1. InTi₂ (I4/mmm), Zr_{Ti} center, 1 in 18: DFT (PBEsol) substitutional energy 0.16 eV
2. Zn₃Y₂Mg (P3̄m1), Sr_{Y} center (site 3 of 3), 1 in 12: HSE06 hybrid DFT substitutional energy 0.96 eV
3. Cu₆BaSeTe₆ (P2), Bi_{Te} center (site 2 of 4), 1 in 12: DFT-LDA (remark: doubtful: it includes the strain energy of another functional's geometry) substitutional energy 0.85 eV
4. ZrMgSb₂ (P3̄m1), Cu_{Mg} center, 1 in 9: DFT-LDA (remark: doubtful: it includes the strain energy of another functional's geometry) substitutional energy 1.17 eV
5. CuK₄CsO₂Se (P4/mmm), F_{O} center, 1 in 8: DFT (PBEsol) substitutional energy -0.34 eV
6. TaTiHf₂N (P4/mmm), Nb_{Hf} center, 1 in 12: r2SCAN+SOC (remark: doubtful: it includes the strain energy of another functional's geometry) substitutional energy 0.29 eV
7. NiIr₂Sc₃ (P3̄m1), Pd_{Ir} center (site 2 of 3), 1 in 12: HSE06 hybrid DFT substitutional energy 0.28 eV
8. SnTi₂S₆ (P3̄1m), In_{Ti} center, 1 in 6: rev-vdW-DF2 substitutional energy 3.35 eV
9. Ga₃In₄As₇ (Cm), Pb_{In} center (site 3 of 4), 1 in 12: vdW-DF-C09 (remark: doubtful: it includes the strain energy of another functional's geometry) substitutional energy 1.03 eV
10. Mo₂CaO₄ (Imma), W_{Mo} center, 1 in 8: r2SCAN+rVV10 substitutional energy 0.86 eV
11. BaFeAl3 (Pm-3m), Cu substituting for Fe, 1 in 7: HSE06 hybrid DFT (remark: doubtful: it includes the strain energy of another functional's geometry) substitutional energy 0.36 eV
12. zinc-blende indium arsenide, Ti_{In} center, 1 in 16: DFT-LDA (remark: doubtful: it includes the strain energy of another functional's geometry) substitutional energy 0.37 eV
13. La2Pt3HfGe4 (C222), Si substituting for Ge (site 1 of 3), 1 in 12: HSE06 hybrid DFT (remark: doubtful: it includes the strain energy of another functional's geometry) substitutional energy -0.41 eV
14. NbLaPO (P4/nmm), S_{O} center, 1 in 8: mBEEF (remark: doubtful: it includes the strain energy of another functional's geometry) substitutional energy 4.56 eV
15. HgCd₃S₃Se (Cm), Ga_{Hg} center, 1 in 4: HSE06 hybrid DFT (remark: doubtful: it includes the strain energy of another functional's geometry) substitutional energy -0.08 eV
16. InBaSb (Pnma), Bi_{Sb} center, 1 in 8: DFT (PBEsol) substitutional energy 0.28 eV
17. SnPbS₂ (R3̄m), Sb_{Sn} center, 1 in 7: optB88-vdW (remark: doubtful) substitutional energy 1.28 eV
18. PtZr₂S₆ (P3̄m1), substitutional vanadium on the Pt site, 1 in 4: r2SCAN+D3(BJ) substitutional energy -0.66 eV
19. Ga₃In₄Sb₇ (R3), S_{Sb} center (site 2 of 3), 1 in 14: r2SCAN+rVV10+SOC (remark: doubtful: it includes the strain energy of another functional's geometry) substitutional energy -0.27 eV
20. lithium hexatitanate (C2/m), In_{Ti} center (site 2 of 3), 1 in 12: SevenNet-l3i5+D3(BJ) (machine-learned potential) substitutional energy 5.89 eV
21. rhombohedral perovskite CuLaO₃, Re_{Cu} center, 1 in 8: r2SCAN+SOC (remark: doubtful: it includes the strain energy of another functional's geometry) substitutional energy -4.89 eV
22. TiBaAs₂O₈ (P3̄), N_{O} center (4-fold site), 1 in 24: DFT (PBEsol) substitutional energy 5.14 eV
23. PbZrO3 (Imma), Cu substituting for Pb, 1 in 8: HSE06 hybrid DFT (remark: doubtful: it includes the strain energy of another functional's geometry) substitutional energy 3.01 eV
24. α-quartz GeO2 (P3121), Te substituting for Ge, 1 in 9: r2SCAN+rVV10 substitutional energy 3.18 eV
25. WCu₂O₅ (C2/m), S_{O} center (4-fold site), 1 in 20: DFT (PBEsol) (remark: doubtful) substitutional energy 1.05 eV
26. WTa₇C₄ (Pm), substitutional vanadium on the Ta site (site 5 of 7), 1 in 14: r2SCAN meta-GGA substitutional energy 0.39 eV
27. BaO₈Cl₂ (Fddd), P_{O} center (2-fold site), 1 in 32: PBEsol+D3(BJ) (remark: doubtful: it includes the strain energy of another functional's geometry) substitutional energy 4.86 eV
28. Ca2MgPt4Al3 (P-4m2), Ag substituting for Mg, 1 in 4: vdW-DF2 (remark: doubtful: it includes the strain energy of another functional's geometry) substitutional energy 1.31 eV
29. K2PdF4 (P4/mmm), Cl substituting for F, 1 in 16: HSE06 hybrid DFT substitutional energy 1.55 eV
30. NiCo₄Fe₃B₄ (Amm2), Cu_{Co} center (next to 4 B, 2 Co and 9 Fe), 1 in 12: DFT (PBEsol) substitutional energy 0.98 eV
31. wolframite-type nickel molybdate (P2/c), Rh_{Mo} center, 1 in 8: r2SCAN meta-GGA (remark: not the ground state) substitutional energy 6.65 eV
32. Au₃CsS₂ (P3̄m1), P_{S} center, 1 in 12: SCAN+rVV10 (remark: doubtful: it includes the strain energy of another functional's geometry) substitutional energy 1.39 eV